{"formula": "AgInMo₂O₈", "sg": "C2", "measured": "AgInMo2O8 (phase not stated): optical gap = 2.25 eV (powder, nanostructure, hydrothermal nanosheets, UV-vis diffuse reflectance)", "xc": "DD-r2SCANH with spin-orbit coupling", "computed band gap [eV]": 1.8}
{"formula": "Lu₃Cu₃Ga₈", "sg": "Immm", "case": "nitrogen interstitial", "xc": "r2SCAN", "binding energy of one added N atom [eV]": 0.35, "volume that one added N atom takes up [Å³]": 9.3, "change of the cell's net moment with one N atom added [μB]": 0.00}
{"formula": "Y5Sb3", "sg": "P63/mcm", "xc": "PBEsol", "density [g/cm³]": 6.33, "energy above competing phases [meV/atom]": -53, "states at Fermi level [per eV per atom]": 0.89}
{"formula": "TiTe5", "sg": "Cmcm", "xc": "r2SCAN+rVV10", "formation energy [eV per atom]": -0.4}
{"formula": "Mn₂V₃O₈", "sg": "P6₃mc", "xc": "r2SCAN", "volume [Å³ per atom]": 11}
{"formula": "Pb7GeO16", "sg": "Immm", "xc": "r2SCAN", "density [g/cm³]": 9.15, "energy above competing phases [meV/atom]": 41, "cohesive energy [eV/atom]": 3.91, "states at Fermi level [per eV per atom]": 0.04}
{"formula": "Ag₂HgGeSe₄(102) surface", "sg": "I4̄2m", "xc": "r2SCAN+rVV10", "surface energy [J/m²]": 0.4}
{"formula": "TlY₃Te₂", "sg": "Immm", "xc": "HSE06", "computed band gap [eV]": 0.0}